Simulation summary

AgMnF6 [P-1] by DFT (HSE06) → HSE06 starting-point band gap for G0W0 2.31 eV
MgTi2O4 [I41/a] by DFT (HSE06) → HSE06 starting-point band gap for G0W0 1.77 eV
InVO3 [Pnma] by DFT (HSE06) → HSE06 starting-point band gap for G0W0 2.01 eV
inverse spinel Fe2NiO4 [No. 74] by DFT (HSE06) → HSE06 starting-point band gap for G0W0 2.58 eV